First-principles data

compound & space group & system & method & result \\
\hline
(010) ScNb$_{2}$B$_{4}$ surface & Immm, no. 71 & 6.7 Å slab & HSE06 & electron work function 4.28 eV \\
Ta$_{6}$WMo$_{5}$ & Immm, no. 71 & - & PBEsol & enthalpy of formation -0.18 eV atom⁻¹ \\
(11-20) YZrPSe surface & R3m, no. 160 & 3.8 Å slab & LDA & electron work function 4.17 eV \\
YNi$_{2}$Zn & Pmma, no. 51 & - & PBEsol & volume 15.5 Å³/atom \\